Computed values

rev-vdW-DF2 gives V2Sn3S2Se8 [P3m1] a DOS within ~0.4 eV of EF of 0.454 states/eV per atom, a near-EF spin polarization of 67.60 % and a maximum spin magnetic moment on a single atom of 1.334 μB.
SCAN+rVV10 gives Sb5GaP5As [Pmm2, no. 25] a DOS within ~0.4 eV of EF of 0.352 states/eV per atom.
LDA predicts that HfSnPt2S8 [P2/m, no. 10] (remark: doubtful: it relaxed to a cell whose proportions differ from the given one's by over 8%) has a DOS within ~0.4 eV of EF of 0.172 states/eV per atom.
r2SCAN gives Cr4SiN3 [P6_3/mmc, no. 194] (same cell size and shape as Cr4AlN3) a DOS within ~0.4 eV of EF of 0.428 states/eV per atom, a near-EF spin polarization of 24.64 % and a maximum spin magnetic moment on a single atom of 2.867 μB.
r2SCAN gives Zr5CdPb3 [P6_3/mcm, no. 193] (under biaxial strain of +1% in the (0001) plane) a DOS within ~0.4 eV of EF of 0.732 states/eV per atom, an E(ε) − E(0) of 3.141 meV/atom and an average in-plane normal stress (+ tensile, − compressive) of 2.298 GPa.
LAK gives Ru2Co3Si10 [R-3m, no. 166] (5 GPa) a DOS within ~0.4 eV of EF of 0.308 states/eV per atom.
PBEsol predicts that Nb4CuTe8 [F-43m] has a DOS within ~0.4 eV of EF of 0.795 states/eV per atom, a polycrystalline shear modulus in the Voigt-Reuss-Hill approximation of 23.94 GPa, a Hill-averaged Young's modulus of 64.44 GPa, a stiffness matrix element C11 of 100.1 GPa, a stiffness matrix element C12 of 54.56 GPa and a stiffness matrix element C44 of 24.75 GPa.
MS2 gives LaAg7O12 [Im-3, no. 204] a DOS within ~0.4 eV of EF of 0.299 states/eV per atom.
r²SCAN+rVV10 gives Fe3SnSe2 [P6_3/mmc, no. 194] a DOS within ~0.4 eV of EF of 0.615 states/eV per atom, a near-EF spin polarization of -61.93 %, a maximum spin magnetic moment on a single atom of 3.018 μB and an element-resolved orbital moment for the most magnetic element of 0.079 μB.
r2SCAN gives UOsGa5 [P4/mmm, no. 123] a DOS within ~0.4 eV of EF of 0.592 states/eV per atom and a maximum spin magnetic moment on a single atom of 2.181 μB.
PBEsol predicts that La4Ni3PtO10 [P-1, no. 2] (under biaxial strain of -3% in the (001) plane) has a DOS within ~0.4 eV of EF of 0.185 states/eV per atom, a near-EF spin polarization of -21.06 %, a maximum spin magnetic moment on a single atom of 1.268 μB, an E(ε) − E(0) of 22.32 meV/atom and an average in-plane normal stress (+ tensile, − compressive) of -9.139 GPa.
SCAN+rVV10 gives Zn3Hg3Se5Te [C2/m, no. 12] a DOS within ~0.4 eV of EF of 0.262 states/eV per atom.